Simulation summary

## gaseous RuMe4⁺, doublet, cation of: tetramethylruthenium
ωB97X-D3(BJ) results
zero-point energy: 3.903 eV

## gaseous SiH2(SMe2)⁻, doublet, in loosely held pieces, anion of: (dimethyl sulfide)dihydridosilicon
ωB97X-D3(BJ) results
minimum Si-H distance: 1.547 Å
Si–S distance: 4.760 Å